sphalerite-type cadmium(II) telluride
functional: DFT-PBE
calculated bandgap energy: 0.56 eV
measured: band gap 1.44 eV (cubic, direct)

Mg2Si [Fm-3m], -1.6% biaxial strain in the (001) plane
functional: DFT-PBEsol
D_calc: 2.070 g/cm^3
average nearest-neighbour interatomic distance: 2.714 Å
distance from silicon to the closest atom in its first coordination shell: 2.714 Å
distance from silicon to the furthest atom in its first coordination sphere: 2.714 Å
lattice strain perpendicular to the (001) planes: 0.690 %
measured: unstrained Mg2Si (fluorite, Fm-3m): density 1.94 g/cm³ (293 K)

cubic SrF2 [Fm-3m], -1.5% biaxial strain in the (110) plane
functional: WC
hole effective mass m_h* harmonically averaged over directions: 2.062 mₑ
E(ε) − E(0): 2.941 meV/atom
avg. in-plane stress (+ = tension): -1.961 GPa

NaCl-type strontium monotelluride, (110) plane strained biaxially by +1.2%
functional: SevenNet-0 (machine-learned potential)
volume: 38.6 Å^3/atom

zinc-blende CdSe [F-43m]
functional: PBE+D3(BJ)
calculated bandgap energy: 0.75 eV
measured: band gap 1.67 eV (zincblende)

cubic strontium dichloride, ε_[111] = -1.5%, uniaxial
functional: DFT-PBEsol
cell length a: 6.894 Å
D_calc: 3.215 g/cm^3
average nearest-neighbour interatomic distance: 2.959 Å
distance from chlorine to the closest atom in its first coordination shell: 2.959 Å
distance from chlorine to the furthest atom in its first coordination sphere: 2.994 Å
mean transverse strain ε_trans: 0.570 %
measured: unstrained SrCl2 (CaF2 type, Fm-3m): a = 6.99 Å; unstrained SrCl2 (fluorite, Fm-3m): density 3.052 g/cm³ (300 K, X-ray)

TiSiC2 [R3m, #160], (0001) plane strained biaxially by +1%
functional: PET-MAD-S 1.6+D3(BJ) (machine-learned potential)
E(ε) − E(0): 2.897 meV/atom
avg. in-plane stress (+ = tension): 4.000 GPa

ZrTiN2 [P4/mmm], 1 + 1 superlattice
functional: DFT-r2SCAN
DOS within ~0.4 eV of E_F: 0.416 states/eV per atom
direction-averaged ω_p: 7.758 eV
basal-plane Drude plasma energy ħω_p: 7.754 eV
bare c-axis plasma frequency ω_p,c: 7.766 eV
⟨ρλ⟩ (orientational average): 6.412 10⁻¹⁶ Ω m²
basal-plane ρλ: 6.443 10⁻¹⁶ Ω m²